Computed values

formula & symmetry & case & functional & remark & result \\
\hline
α-alumina & - & molybdenum dopant on an aluminum site, charge +2, spin 1/2, about C1 symmetry, nucleus: Mo with 6 O at 1.81 to 2.02 Å, part of the defect and with the most spin & r2SCAN on HSE06 geometries & not checked against measurements & ⁹⁵Mo quadrupolar coupling constant C$_{Q}$ -6.62 MHz \\
wurtzite AlN & P63mc & Mo on Al's site, charge -1, spin 2, about C1 symmetry, nucleus: Mo with 4 N at 2.11 to 2.18 Å, part of the defect and with the most spin & DFT-HSE06 & not checked against measurements & ⁹⁵Mo quadrupolar coupling constant C$_{Q}$ -11.7 MHz; quadrupolar asymmetry parameter η$_{Q}$ 0.03 \\